Simulation summary

Y3NiAl3Ge2 (P31m), neutral Y vacancy, 27-atom cell, from the pure elements by DFT (r2SCAN) => E_form 3.1 eV
Sr₄SnO₆ (R-3c), neutral interstitial Sr (Srᵢ), 44-atom cell by DFT (r2SCAN) => maximum host-atom displacement Δr_max 1.203 Å
La₇Bi₃N₂ (Cmmm) by PET-MAD-S 1.6 (machine-learned potential) => formation enthalpy -1.1 eV/atom
Cs2SeCl6 (Fm-3m), (110) surface, 10.9 Å film by DFT (r2SCAN) => IP 6.9 eV
Sn₄GeSi₃ (Amm2), neutral Ge-on-Si antisite defect (Ge_{Si}) (next to 2 Si and 2 Sn), 32-atom cell, from the pure elements by PET-MAD-S 1.6+D3(BJ) (machine-learned potential) => E_form -0.1 eV
TiMo₂RuN₄ (P-3m1), F substituting for N (F_{N}) (next to 3 Mo and 3 Ru), 1 in 16 by optB86b-vdW => DOS near EF (about ±0.4 eV) 0.549 states/eV per atom
Nb₃Au₂ (I4/mmm) by r2SCAN+SOC => DOS near EF (about ±0.4 eV) 0.631 states/eV per atom
HoFe₃C₂ (P6/mmm) by hybrid DFT (HSE06) => DOS near EF (about ±0.4 eV) 0.480 states/eV per atom, degree of spin polarisation around EF -61.20 %, largest atomic spin magnetic moment 3.529 μ_B
SrCuAs (P-6m2) by DFT (r2SCAN) => unit-cell parameter a 4.209 Å, length of lattice vector c 4.388 Å, ρ 5.576 g cm⁻³, mean NN distance 2.711 Å, mean interatomic distance between strontium and its 12 nearest neighbouring atoms 3.274 Å
Hf₅CoZn₄ (P4/mmm), (110) surface, 4.6 Å film by DFT (r2SCAN) => DOS near EF (about ±0.2 eV) 0.986 states/eV per atom
SnGa₂O₄ (Ama2), neutral vacancy on the Sn sublattice (V_{Sn}), 42-atom cell, from the pure elements by DFT (r2SCAN) => E_form 3.9 eV
PtPd₃Ga₄ (R3), neutral vacancy on the Pt sublattice (V_{Pt}), 32-atom cell, from the pure elements by PET-OMat-S (machine-learned potential) => E_form 1.8 eV
Rb₂KTcO₄ (I-4), (100) surface, 12.7 Å film by DFT (r2SCAN) => surface energy per unit area 0.3 J m-2
YLuCl5F (I4mm) by DFT (r2SCAN) => ρ 2.967 g cm⁻³, mean NN distance 2.422 Å, unit-cell parameter a 7.368 Å, length of lattice vector c 9.488 Å, mean interatomic distance between fluorine and its 2 nearest neighbouring atoms 2.164 Å, mean interatomic distance between chlorine and its 2 nearest neighbouring atoms 2.607 Å
LaIr2GeSi (I4mm), (100) surface, 8.3 Å film by vdW-DF3-opt2 (remark: doubtful: it includes the strain energy of another functional's geometry) => surface energy per unit area 1.8 J m-2
V₃MnO₈ (C2), neutral vacancy on the O sublattice (v_{O}) (site 1 of 4), 24-atom cell by HISS (remark: not the ground state) => net spin magnetic moment per cell 12 μ_B, largest atomic spin magnetic moment 4.145 μ_B